Ir-Pt compound Ir₃Pt (I4/mmm), neutral C at an interstitial site, cell size N_atoms = 32 by r²SCAN -> maximum displacement of a host atom from its unrelaxed position 0.173 Å
La2Ru2GeSi (P4mm), neutral Ru interstitial, 24-atom cell by r²SCAN -> maximum displacement of a host atom from its unrelaxed position 0.342 Å
MnPt₃O₆ (manganese platinum oxide) (Cmmm), neutral native O interstitial, cell size N_atoms = 30 by r²SCAN (remark: not the ground state) -> maximum displacement of a host atom from its unrelaxed position 0.677 Å
Sc8RuCu2 (P-1), neutral Sc vacancy (next to 1 Cu and 1 Ru), 33-atom cell by r²SCAN -> maximum displacement of a host atom from its unrelaxed position 2.671 Å
Ir-Au-Zn compound Ir₂AuZn₃ (Cmmm), neutral Ir monovacancy, cell size N_atoms = 24 by r²SCAN -> maximum displacement of a host atom from its unrelaxed position 0.150 Å
Y5PdAl4 (P4/mmm), neutral C interstitial, 40-atom cell by r²SCAN -> maximum displacement of a host atom from its unrelaxed position 0.159 Å
Ga3AlNAs3 (Pm), neutral Ga vacancy (site 3 of 3), 32-atom cell by r²SCAN -> maximum displacement of a host atom from its unrelaxed position 0.408 Å
Ti-Ru-Zn compound Ti₂RuZn (P4/mmm), neutral H at an interstitial site, cell size N_atoms = 32 by r²SCAN -> maximum displacement of a host atom from its unrelaxed position 0.252 Å